Relaxed structures from a DFT study of a Ga vacancy near the interface of Al2O3 on In0.5Ga0.5As(110)

They can include metastable forms and reference structures, such as a clean host or a free molecule. Learned potentials proposed many of the starting structures, and made any amorphous part.

A periodic cell (Al60As54Ga29H4In24O90, charge -1, net moment 2 μB), relaxed in r2SCAN:
261
Lattice="11.849 0 0 0 12.4576 0 0.4713 -0.3127 30.4117" pbc="T T T"
As 1.593 4.079 0.156
As 1.576 8.193 0.205
As 7.35 8.264 0.163
As 1.572 12.366 0.332
As 7.808 4.16 0.422
Ga 3.037 6.145 0.494
Ga 9.061 1.916 0.634
Ga 8.891 6.468 0.667
Ga 8.916 10.054 0.712
As 7.7 12.293 0.785
Ga 2.678 2.028 0.874
Ga 2.686 10.248 0.862
H 8.485 12.31 2.08
In 0.166 4.091 2.374
In 6.025 8.167 2.45
In 6.065 4.124 2.471
In 0.221 8.187 2.458
In 0.106 12.314 2.517
As 10.43 1.994 2.646
As 4.395 2.073 2.613
As 4.383 6.125 2.58
As 10.387 6.168 2.585
As 4.363 10.205 2.635
As 10.382 10.204 2.661
In 5.793 12.357 2.688
As 7.58 4.039 4.615
As 1.625 4.06 4.591
As 1.674 8.161 4.639
As 7.553 8.172 4.602
As 1.662 12.335 4.638
Ga 2.997 1.993 4.699
Ga 8.928 1.955 4.663
Ga 3.061 6.095 4.667
Ga 8.959 6.117 4.654
Ga 3.007 10.246 4.72
Ga 8.916 10.246 4.675
As 7.526 12.335 4.679
As 10.269 1.931 6.732
In 5.98 4.01 6.723
In 11.875 4.005 6.687
As 10.271 6.083 6.743
In 5.96 8.153 6.71
In 11.864 8.161 6.68
As 10.269 10.247 6.732
In 11.878 12.326 6.699
As 4.353 1.948 6.765
As 4.366 6.075 6.75
As 4.371 10.244 6.764
In 5.963 12.332 6.803
Ga 2.954 1.924 8.834
As 1.577 3.991 8.808
As 7.55 3.969 8.811
Ga 2.949 6.055 8.793
Ga 8.885 6.06 8.829
As 1.588 8.146 8.776
As 7.532 8.146 8.806
Ga 2.951 10.224 8.804
Ga 8.882 10.245 8.804
As 1.585 12.304 8.801
Ga 8.988 1.914 8.89
As 7.536 12.325 8.875
In 11.744 -0.061 10.828
In 11.801 8.14 10.838
As 4.336 10.214 10.84
As 4.321 1.883 10.905
In 5.944 3.942 10.903
In 11.767 3.859 10.869
As 4.317 6.021 10.85
As 10.246 6.029 10.897
In 5.899 8.107 10.88
As 10.214 10.236 10.869
In 5.968 12.277 11.022
As 10.059 1.919 11.085
Ga 8.677 10.288 12.849
Ga 2.945 5.989 12.903
Ga 8.797 5.987 12.931
As 1.606 8.088 12.87
Ga 2.972 10.165 12.889
As 1.598 12.263 12.869
As 7.598 0.022 13.032
Ga 2.944 1.902 12.98
As 1.538 3.938 12.984
As 7.473 3.938 13.009
As 7.472 8.094 12.974
In 11.669 -0.096 14.77
In 11.74 8.105 14.832
As 10.193 10.182 14.771
As 4.226 5.985 15.022
As 10.23 5.981 14.957
As 4.347 10.131 14.959
As 4.264 1.863 15.148
In 5.919 3.923 15.137
In 11.788 3.863 15.091
In 5.897 8.022 15.08
In 5.981 12.238 15.099
As 10.066 1.896 15.156
Ga 2.514 6.319 16.779
Ga 2.733 9.838 16.751
Ga 8.923 10.033 16.85
As 1.586 12.108 16.856
Ga 2.673 2.039 17.039
Ga 8.861 5.891 16.996
As 7.75 3.704 17.112
As 1.004 8.164 17.116
As 7.511 7.967 17.227
As 7.754 12.2 17.154
As 1.265 4.144 17.383
Ga 9.617 1.521 17.513
H 3.56 9.6 18.125
O 10.415 9.943 18.181
H 6.864 4.13 18.279
O 3.494 6.688 18.342
Al 11.587 11.259 18.294
O 10.67 0.237 18.705
O 3.408 1.513 18.798
O 9.861 5.465 18.946
O 10.48 2.658 19.07
Al 11.161 4.283 19.129
Al 2.267 0.143 19.231
O 4.672 4.298 19.224
Al 3.947 8.013 19.429
O 5.318 9.163 19.547
Al 7.14 8.616 19.649
O 0.876 11.164 19.641
O 6.043 11.93 19.629
Al 3.334 5.468 19.679
O 8.072 10.106 19.706
Al 9.917 9.285 19.754
Al 11.289 1.337 19.914
Al 3.98 2.77 19.938
O 8.884 7.857 19.89
O 5.991 2.459 20.223
Al 4.971 10.771 20.238
O 3.296 11.412 20.215
O 1.2 1.25 20.256
O 2.562 3.867 20.329
Al 6.114 4.212 20.251
Al 8.948 6.193 20.282
O 2.473 8.606 20.333
O 1.626 6.072 20.361
O 7.267 5.57 20.483
O 4.462 6.689 20.542
Al 6.408 0.822 20.577
Al 2 10.257 20.562
O 11.454 8.619 20.682
O 11.511 4.31 20.92
Al 1.06 7.598 20.929
O 10.147 10.736 20.895
Al 8.459 11.25 20.92
O 8.165 0.58 20.975
O 6.76 8.059 21.402
Al 1.457 4.627 21.503
O 10.759 1.199 21.625
O 3.687 2.082 21.623
Al 5.898 6.457 21.561
Al 1.975 1.856 21.749
O 5.402 4.575 21.864
O 9.769 6.09 21.923
Al 11.306 10.016 21.999
O 5.123 10.377 22.023
O 5.573 0.557 22.073
Al 9.087 1.496 22.152
O 1.297 10.072 22.172
Al 10.337 4.413 22.265
O 8.925 3.244 22.526
Al 6.523 9.371 22.541
O 7.833 10.6 22.46
O 1.178 3.129 22.607
O 0.623 7.109 22.685
O 2.557 5.357 22.8
O 1.539 0.532 22.929
Al 4.965 2.083 22.936
Al 11.604 0.491 23.048
Al 10.694 7.253 23.012
O 5.217 6.634 23.172
O 10.535 8.971 23.22
Al 4.91 11.76 23.185
Al 4.301 5.072 23.283
O 11.141 11.333 23.335
O 9.002 0.548 23.65
Al 2.065 9.742 23.726
O 11.236 4.499 23.75
O 2.935 8.226 23.806
O 6.589 2.119 23.893
Al 2.006 6.644 23.923
O 4.374 3.479 24.042
Al 8.035 11.503 24.012
O 4.205 0.816 24.062
Al 7.769 3.427 24.058
O 3.321 10.962 24.115
O 6.162 8.824 24.16
O 6.333 11.79 24.249
O 11.266 1.618 24.346
Al 0.571 3.04 24.327
Al 4.568 7.696 24.399
Al 2.477 0.605 24.451
O 7.145 4.894 24.592
O 10.22 6.804 24.649
Al 10.812 10.124 24.62
O 3.63 6.093 24.915
O 0.8 9.769 24.927
O 2.162 2.261 24.995
O 8.957 10.378 24.982
Al 6.163 0.846 25.215
Al 9.616 1.354 25.196
O 8.956 3.001 25.314
Al 11.321 5.414 25.294
O 0.976 6.476 25.426
Al 3.773 2.859 25.572
O 7.85 0.547 25.919
O 12.175 3.897 25.878
Al 6.612 8.588 25.873
O 2.165 -0.153 26.019
Al 3.399 11.037 25.952
O 7.601 7.106 26.063
O 4.89 8.216 26.12
Al 6.959 5.391 26.232
Al 9.353 7.1 26.172
O 5.089 1.833 26.308
O 10.857 10.334 26.399
O 4.975 11.435 26.364
Al 3.855 5.664 26.632
O 3.07 4.041 26.751
O 10.27 5.706 26.78
O 2.598 9.738 26.841
Al 0.739 9.983 26.785
Al 9.064 10.139 26.803
O 10.186 1.482 26.858
O 7.218 9.87 26.923
O 5.462 5.448 26.993
Al 9.085 3.121 27.126
Al 1.271 6.874 27.173
Al 1.401 3.718 27.278
O 9.521 8.418 27.323
O 7.823 4.376 27.439
O 2.992 7.006 27.463
Al 3.832 8.608 27.528
O 12.228 8.325 27.614
Al 8.008 0.396 27.7
Al 5.832 10.757 27.721
Al 1.842 0.375 27.771
O 1.014 2.014 27.811
O 0.577 11.517 27.944
O 0.819 5.326 27.971
O 9.158 11.525 27.969
Al 5.03 1.243 28.064
Al 11.157 1.903 28.249
O 8.116 2.054 28.219
O 6.372 -0.072 28.274
O 3.45 0.626 28.29
O 10.478 3.557 28.322
Al 10.931 5.26 28.37
O 4.844 9.578 28.526
Al 10.743 8.295 28.653
Al 7.016 3.382 28.792
Al 10.804 11.525 28.791
O 5.499 2.634 28.956
O 10.563 6.645 29.378
O 10.74 0.753 29.501
O 10.631 9.862 29.509
H 4.567 5.838 29.746

A periodic cell (Al60As54Ga29H4In24O90, charge -2, net moment 1 μB), relaxed in r2SCAN:
261
Lattice="11.849 0 0 0 12.4576 0 0.4713 -0.3127 30.4117" pbc="T T T"
As 1.633 4.116 0.122
As 1.594 8.235 0.179
As 7.348 8.273 0.154
As 1.605 12.422 0.303
As 7.803 4.164 0.418
Ga 3.065 6.195 0.472
Ga 9.052 1.915 0.639
Ga 8.886 6.469 0.653
Ga 8.921 10.041 0.715
Ga 2.711 10.291 0.82
As 7.701 12.294 0.778
Ga 2.73 2.078 0.851
H 8.502 12.309 2.064
In 0.192 4.137 2.343
In 0.241 8.231 2.439
In 6.035 8.218 2.447
In 6.079 4.177 2.477
In 0.132 12.363 2.493
As 10.454 2.04 2.619
As 4.417 2.125 2.607
As 4.395 6.177 2.564
As 10.406 6.209 2.553
As 10.406 10.25 2.641
As 4.375 10.262 2.603
In 5.812 12.408 2.69
Ga 8.958 2.032 4.645
As 1.644 4.132 4.567
As 7.609 4.116 4.601
Ga 8.989 6.192 4.631
As 1.692 8.233 4.62
As 7.582 8.249 4.579
As 1.68 12.407 4.619
As 7.556 -0.045 4.664
Ga 3.016 2.065 4.691
Ga 3.079 6.168 4.654
Ga 3.026 10.32 4.694
Ga 8.947 10.323 4.664
In 11.911 -0.031 6.701
As 4.381 2.043 6.747
As 10.3 2.03 6.706
In 6.006 4.107 6.712
In 11.907 4.102 6.681
As 4.395 6.173 6.724
As 10.305 6.182 6.709
In 5.99 8.253 6.693
In 11.896 8.262 6.679
As 4.401 10.344 6.723
As 10.301 10.347 6.715
In 5.995 -0.027 6.794
As 1.616 -0.028 8.801
Ga 2.996 2.043 8.834
As 1.619 4.111 8.792
As 7.58 4.095 8.789
Ga 2.987 6.179 8.779
Ga 8.92 6.185 8.794
As 1.634 8.274 8.758
As 7.565 8.271 8.779
Ga 2.991 10.356 8.773
Ga 8.917 10.371 8.796
As 7.568 -0.009 8.856
Ga 9.017 2.04 8.866
As 4.344 6.167 10.833
As 10.32 6.181 10.824
In 11.861 8.303 10.838
As 4.369 10.372 10.799
As 10.262 10.377 10.847
In 11.783 0.089 10.853
As 4.363 2.022 10.902
In 11.818 3.992 10.872
In 5.981 4.093 10.896
In 5.925 8.258 10.855
In 6.019 -0.038 11.03
As 10.091 2.067 11.048
Ga 8.89 6.184 12.85
Ga 8.739 10.434 12.842
As 1.586 -0.008 12.921
Ga 2.941 6.17 12.88
As 1.639 8.293 12.884
As 7.509 8.254 12.932
Ga 3.002 10.384 12.855
As 7.721 0.189 12.964
Ga 3.007 2.048 13.006
As 1.582 4.092 12.986
As 7.551 4.146 12.965
As 10.193 10.337 14.814
As 4.467 10.466 14.833
In 11.654 0.057 14.875
As 10.348 6.192 14.868
In 11.85 8.354 14.938
As 4.228 6.167 14.97
In 5.817 8.252 14.962
As 4.424 2.034 15.104
In 11.847 4.007 15.123
In 5.961 4.154 15.059
In 6.267 0.026 15.151
As 10.082 2.11 15.168
Ga 8.66 6.159 16.589
Ga 2.944 10.282 16.703
Ga 2.559 6.435 16.787
As 1.574 -0.089 16.859
Ga 8.847 10.242 16.859
Ga 2.783 2.03 16.966
As 7.407 8.185 17.094
As 1.306 8.469 17.138
As 7.551 4.108 17.186
As 7.703 -0.09 17.447
Ga 9.702 1.382 17.441
As 1.381 4.212 17.388
H 6.52 4.939 17.947
H 3.872 10.385 17.997
O 10.304 9.763 18.204
O 3.523 6.607 18.407
O 10.677 0.205 18.786
O 3.444 1.417 18.813
O 10.592 2.62 18.986
Al 11.135 11.045 19.026
Al 11.261 4.233 19.142
O 9.963 5.338 19.1
Al 2.24 0.083 19.186
O 4.639 4.18 19.262
Al 3.923 7.814 19.601
Al 7.049 8.393 19.608
O 5.22 9.013 19.579
O 0.909 11.062 19.633
Al 3.272 5.315 19.663
Al 9.75 8.978 19.706
O 8.084 9.8 19.723
O 8.725 7.568 19.811
Al 11.334 1.362 19.922
Al 3.948 2.654 19.962
O 6.343 11.575 20.07
O 5.963 2.328 20.18
O 1.22 1.159 20.297
Al 6.07 4.069 20.284
Al 8.926 5.956 20.306
Al 4.94 10.612 20.311
O 3.315 11.36 20.275
O 2.526 3.749 20.364
O 1.599 5.975 20.389
O 2.45 8.516 20.372
Al 6.427 0.748 20.639
O 7.232 5.386 20.57
Al 2.025 10.189 20.587
O 4.419 6.488 20.652
O 11.338 8.465 20.665
O 10.168 10.689 20.661
Al 8.142 11.194 20.706
Al 1.003 7.5 20.932
O 8.18 0.548 20.992
O 11.555 4.155 20.98
O 6.689 7.917 21.405
O 10.788 1.155 21.637
Al 1.449 4.514 21.551
Al 5.898 6.286 21.628
O 3.679 2.005 21.668
Al 1.977 1.75 21.794
O 5.372 4.377 21.933
Al 11.22 9.93 21.925
O 9.75 5.97 21.965
O 5.542 0.499 22.103
O 1.23 9.958 22.149
O 5.059 10.24 22.097
Al 9.117 1.411 22.164
Al 10.357 4.307 22.289
O 7.819 10.493 22.365
O 8.936 3.153 22.549
Al 6.507 9.253 22.531
O 1.205 3.018 22.682
O 0.595 7.043 22.697
O 2.527 5.271 22.833
O 1.531 0.419 22.966
Al 4.949 2.034 22.976
Al 10.66 7.165 23.008
Al 11.598 0.405 23.056
O 5.221 6.487 23.232
O 10.46 8.891 23.16
O 11.069 11.242 23.248
Al 4.901 11.68 23.208
Al 4.256 4.958 23.322
O 8.99 0.465 23.661
Al 2.033 9.658 23.703
O 11.237 4.4 23.787
O 2.925 8.148 23.796
O 6.58 2.052 23.916
Al 1.979 6.572 23.936
Al 8.04 11.393 23.904
O 4.205 0.729 24.103
Al 7.78 3.345 24.064
O 4.34 3.392 24.114
O 3.275 10.891 24.12
O 6.165 8.712 24.156
O 6.357 11.71 24.236
O 11.257 1.504 24.382
Al 0.566 2.933 24.383
Al 4.551 7.598 24.409
Al 2.472 0.501 24.484
O 7.183 4.825 24.592
Al 10.777 10.042 24.567
O 10.22 6.744 24.66
O 3.584 6.023 24.939
O 0.757 9.686 24.891
O 8.925 10.291 24.936
O 2.15 2.147 25.06
Al 6.173 0.765 25.221
Al 9.587 1.256 25.221
O 8.957 2.918 25.328
Al 11.312 5.332 25.312
O 0.954 6.408 25.439
Al 3.754 2.755 25.634
O 12.173 3.819 25.921
Al 6.599 8.506 25.873
O 2.134 -0.263 26.048
O 7.843 0.505 25.955
Al 3.38 10.945 25.958
O 7.589 7.029 26.08
O 4.874 8.142 26.123
Al 6.955 5.309 26.227
Al 9.341 7.034 26.171
O 5.105 1.752 26.333
O 10.831 10.299 26.344
O 4.965 11.342 26.341
Al 3.833 5.582 26.647
O 3.057 3.959 26.796
O 10.243 5.633 26.786
O 2.569 9.642 26.825
Al 0.707 9.927 26.757
Al 9.045 10.088 26.767
O 10.172 1.409 26.881
O 7.206 9.798 26.91
O 5.448 5.368 26.971
Al 9.073 3.039 27.139
Al 1.251 6.819 27.18
Al 1.39 3.654 27.338
O 9.513 8.371 27.301
O 7.804 4.291 27.442
O 2.974 6.929 27.478
Al 3.81 8.531 27.531
O 12.199 8.273 27.598
Al 7.999 0.331 27.724
Al 5.821 10.683 27.707
Al 1.828 0.289 27.808
O 1.007 1.939 27.849
O 0.792 5.281 27.986
O 0.551 11.431 27.951
O 9.146 11.452 27.963
Al 5.036 1.169 28.077
O 6.361 -0.154 28.278
O 3.455 0.552 28.261
Al 11.148 1.835 28.264
O 8.113 1.985 28.261
O 10.47 3.491 28.336
Al 10.905 5.201 28.377
O 4.822 9.517 28.517
Al 10.719 8.25 28.641
Al 7.008 3.316 28.811
Al 10.784 11.467 28.795
O 5.494 2.554 28.988
O 10.541 6.602 29.367
O 10.732 0.685 29.511
O 10.622 9.808 29.508
H 4.603 5.887 29.728

A periodic cell (Al60As54Ga29H4In24O90, charge +1), relaxed in HSE06:
261
Lattice="11.849 0 0 0 12.4576 0 0.4713 -0.3127 30.4117" pbc="T T T"
As 1.588 4.125 0.171
As 1.572 8.228 0.208
As 7.326 8.271 0.176
As 1.578 12.424 0.339
As 7.795 4.155 0.432
Ga 3.036 6.185 0.501
Ga 9.05 1.92 0.633
Ga 8.874 6.471 0.654
Ga 8.914 10.042 0.708
As 7.715 12.292 0.815
Ga 2.686 2.087 0.9
Ga 2.672 10.29 0.872
H 8.528 12.305 2.096
In 0.164 4.125 2.376
In 6.067 4.156 2.474
In 0.222 8.213 2.451
In 6.017 8.2 2.46
In 0.112 12.347 2.517
As 10.441 2.022 2.639
As 4.409 2.107 2.634
As 4.392 6.155 2.589
As 10.389 6.197 2.573
As 4.364 10.243 2.646
As 10.397 10.232 2.651
In 5.794 12.388 2.668
Ga 8.937 1.994 4.637
As 1.63 4.098 4.595
As 7.597 4.082 4.606
Ga 8.966 6.168 4.634
As 1.682 8.198 4.631
As 7.557 8.219 4.604
Ga 3 2.029 4.7
Ga 3.067 6.134 4.663
Ga 3.011 10.285 4.727
Ga 8.926 10.287 4.654
As 1.662 12.373 4.655
As 7.536 12.376 4.655
As 10.304 1.977 6.714
In 5.98 4.064 6.674
In 11.885 4.069 6.676
As 4.386 6.127 6.747
As 10.295 6.144 6.726
In 5.98 8.204 6.707
In 11.896 8.211 6.669
As 10.298 10.288 6.715
In 5.961 12.37 6.743
In 11.899 12.359 6.721
As 4.371 1.994 6.764
As 4.386 10.285 6.78
Ga 8.878 1.974 8.738
Ga 2.963 1.98 8.812
As 1.595 4.047 8.8
As 7.557 4.059 8.77
Ga 2.987 6.123 8.788
Ga 8.931 6.139 8.801
As 1.628 8.204 8.762
As 7.548 8.207 8.817
Ga 2.993 10.282 8.833
Ga 8.938 10.273 8.78
As 7.556 12.342 8.811
As 1.604 12.359 8.841
In 5.91 -0.088 10.838
As 10.233 1.95 10.839
In 5.922 4 10.804
As 4.371 6.103 10.846
As 10.298 10.274 10.845
As 4.312 1.957 10.894
In 11.887 4.028 10.918
As 10.311 6.113 10.877
In 5.957 8.199 10.917
In 11.912 8.202 10.851
As 4.342 10.283 10.924
In 11.911 12.338 10.971
As 7.49 -0.032 12.937
As 7.512 3.96 12.905
Ga 3.027 6.073 12.915
Ga 8.938 6.052 12.934
As 1.689 8.184 12.905
Ga 8.916 10.328 12.887
Ga 3.016 1.913 13.016
As 9.018 1.954 12.994
As 1.634 3.97 13.01
As 7.586 8.175 12.987
Ga 3.008 10.312 13.028
As 1.536 -0.07 13.15
In 11.771 8.218 14.814
As 10.35 10.445 14.845
As 10.357 5.937 14.957
As 4.392 6.053 14.971
As 4.498 10.275 15.045
As 4.422 1.926 15.14
In 11.927 3.768 15.148
In 6.033 3.961 15.147
In 5.994 8.126 15.079
In 11.608 0.423 15.184
In 6.187 -0.06 15.309
Ga 2.569 6.305 16.641
Ga 2.742 9.955 16.762
As 8.06 3.688 16.868
Ga 9 10.193 16.877
Ga 9 5.948 17.035
As 1.655 12.233 16.987
Ga 2.849 1.935 17.059
As 1.086 8.175 17.057
As 7.613 8.033 17.175
As 7.929 -0.048 17.328
As 1.498 4.128 17.336
Ga 9.889 1.589 17.385
H 7.318 3.553 18.188
O 3.551 6.653 18.245
H 3.486 9.489 18.201
O 10.395 10.009 18.278
O 10.882 2.824 18.494
O 9.989 5.53 18.85
O 3.462 1.479 18.922
O 10.556 0.506 19.021
O 5.037 4.121 19.108
Al 11.383 4.466 19.133
Al 11.064 11.349 19.201
Al 2.172 0.154 19.324
Al 3.875 5.379 19.39
Al 3.886 8.009 19.356
Al 7.097 8.494 19.623
O 5.293 9.114 19.56
Al 9.794 9.14 19.724
O 8.111 9.922 19.677
O 0.849 11.2 19.786
O 8.82 7.699 19.851
Al 11.238 1.852 20.01
Al 4.067 2.756 19.987
O 6.333 11.646 20.04
O 2.845 4.171 20.212
Al 9.035 6.066 20.246
O 3.285 11.277 20.205
O 1.167 1.386 20.29
O 2.316 8.377 20.294
O 5.982 2.361 20.431
Al 6.279 4.08 20.379
O 0.718 5.712 20.388
O 4.605 6.661 20.385
Al 4.954 10.657 20.365
O 7.389 5.43 20.495
Al 1.963 10.11 20.538
O 11.328 8.573 20.662
Al 6.364 0.735 20.779
O 10.972 3.623 20.758
O 10.131 10.782 20.751
Al 8.155 11.241 20.768
Al 0.828 7.418 20.866
O 8.1 0.574 21.106
O 6.776 7.998 21.396
Al 1.709 4.66 21.479
Al 5.933 6.414 21.549
O 10.712 1.209 21.687
O 3.594 2.203 21.667
Al 1.912 1.83 21.815
O 5.44 4.605 21.856
O 9.863 5.967 21.863
Al 11.247 9.983 21.965
O 5.269 0.442 22.07
O 5.041 10.226 22.117
Al 9.059 1.448 22.242
O 1.256 9.983 22.153
Al 10.242 4.242 22.252
O 7.804 10.537 22.395
O 1.185 3.25 22.512
O 8.784 3.176 22.616
Al 6.519 9.291 22.559
O 2.662 5.49 22.7
O 0.61 7.1 22.682
O 1.461 0.544 22.969
Al 4.856 2.005 22.995
Al 10.675 7.188 22.992
Al 11.515 0.454 23.066
O 5.199 6.666 23.124
O 10.476 8.917 23.17
Al 4.796 11.642 23.248
Al 4.361 5.085 23.317
O 11.092 11.273 23.287
O 8.988 0.474 23.716
O 11.173 4.425 23.72
Al 2.004 9.704 23.727
O 2.92 8.221 23.835
O 6.482 1.999 23.882
Al 1.999 6.661 23.901
O 4.319 3.465 24.024
Al 7.994 11.432 23.96
O 4.124 0.77 24.149
Al 7.627 3.331 24.117
O 3.248 10.933 24.14
O 6.184 8.764 24.181
O 6.294 11.726 24.189
Al 0.506 3.04 24.296
O 11.221 1.603 24.361
Al 4.56 7.694 24.389
Al 2.386 0.613 24.495
O 6.946 4.784 24.646
O 10.166 6.75 24.614
Al 10.756 10.073 24.589
O 2.105 2.289 24.949
O 3.643 6.063 24.893
O 0.732 9.725 24.913
O 8.905 10.311 24.946
Al 9.547 1.324 25.229
Al 6.028 0.697 25.279
O 8.853 2.956 25.349
Al 11.274 5.378 25.26
O 0.946 6.437 25.379
Al 3.733 2.851 25.566
O 12.127 3.881 25.854
Al 6.59 8.535 25.898
O 2.091 -0.151 26.042
O 7.75 0.503 25.95
Al 3.358 11.075 25.979
O 7.562 7.041 26.062
Al 9.311 7.067 26.146
O 4.854 8.211 26.108
O 5.028 1.837 26.33
Al 6.881 5.345 26.277
O 4.966 11.521 26.302
O 10.806 10.351 26.363
Al 3.815 5.661 26.63
O 3.022 4.038 26.73
O 10.236 5.686 26.751
O 2.552 9.757 26.82
Al 0.683 9.985 26.766
Al 9.019 10.134 26.774
O 10.122 1.459 26.876
O 7.171 9.854 26.908
O 5.404 5.479 27.066
Al 1.213 6.86 27.13
Al 9.014 3.086 27.154
Al 1.353 3.71 27.251
O 9.482 8.405 27.273
O 2.93 7.011 27.42
O 7.756 4.339 27.472
Al 3.773 8.608 27.492
O 12.18 8.314 27.579
Al 7.949 0.375 27.715
Al 5.794 10.769 27.678
Al 1.783 0.358 27.817
O 0.971 2.013 27.817
O 0.774 5.314 27.942
O 0.521 11.499 27.954
O 9.105 11.503 27.964
Al 4.975 1.236 28.079
Al 11.112 1.895 28.247
O 6.313 -0.088 28.288
O 3.413 0.568 28.273
O 8.069 2.023 28.262
O 10.429 3.546 28.314
Al 10.887 5.247 28.342
O 4.776 9.614 28.455
Al 10.692 8.284 28.615
Al 6.967 3.347 28.831
Al 10.745 11.513 28.782
O 5.448 2.603 29
O 10.516 6.635 29.344
O 10.702 0.744 29.5
O 10.584 9.842 29.486
H 4.579 5.878 29.761
